DFT results

Q: What does PBEsol give for Ru_4 on clean TiC(100) (no reaction with the surface) (remark: the same calculation in r2SCAN+rVV10 missed its lab check; a much lower form may have been missed; its magnetic state differs between methods)?
A: The energy of the heaped or upright form less the flat-lying form is 2.91 eV.

Task: estimate the r2SCAN+rVV10 result for Mg_6 cluster on graphene (no reaction with the surface) (remark: this method missed its lab check; a larger cell may hold a lower, longer shape; the flat form may be barely stable, or a saddle).
Answer: energy of the heaped or upright form less the flat-lying form -0.51 eV

Q: What does r2SCAN+rVV10 give for Bi_2/(2×2)-O/Ru(0001) (θ_O = 0.25 ML, O at hcp sites) (no reaction with the surface) (remark: this method missed its lab check; the slab's magnetism may be an artefact)?
A: The energy of the heaped or upright form less the flat-lying form is 3.07 eV.

Task: estimate the HSE06+D3(BJ)//r2SCAN+rVV10 result for 4-atom In cluster on α-cristobalite SiO<sub>2</sub>(101) with 4.9 F per 100 Å² (no reaction with the surface) (remark: the same calculation in r2SCAN+rVV10 missed its lab check).
Answer: energy of the heaped or upright form less the flat-lying form 0.16 eV

Task: estimate the PBEsol result for a 2-atom molybdenum cluster supported on monolayer PtSe<sub>2</sub> in the 1T phase (no reaction with the surface) (remark: the same calculation in r2SCAN+rVV10 missed its lab check; rests on an intact structure that is metastable against reacting with the surface).
Answer: energy of the heaped or upright form less the flat-lying form 0.54 eV

Q: What does rev-vdW-DF2 give for an adsorbed Cu cluster of 2 atoms on fluorinated alpha-Al<sub>2</sub>O<sub>3</sub> (0001) having 15.3 F/nm² in bridging positions (no reaction with the surface) (remark: the same calculation in r2SCAN+rVV10 missed its lab check)?
A: The energy of the heaped or upright form less the flat-lying form is -0.05 eV.

Q: What does PBEsol give for a 6-atom Al cluster on bare GaN(10-10) (unreacted with the surface) (remark: the same calculation in r2SCAN+rVV10 missed its lab check; a larger cell may hold a lower, longer shape; the flat form isn't level)?
A: The energy of the heaped or upright form less the flat-lying form is 0.85 eV.

Q: What does r2SCAN+rVV10 give for an adsorbed nickel cluster of 4 atoms on clean distorted cubic TaN(100) (no reaction with the surface) (remark: this method missed its lab check; a much lower form may have been missed; the slab's magnetism may be an artefact; the heaped form may be barely stable, or a saddle; a soft, vacancy-free slab, unlike the real crystal; the flat form isn't level)?
A: The energy of the heaped or upright form less the flat-lying form is 1.04 eV.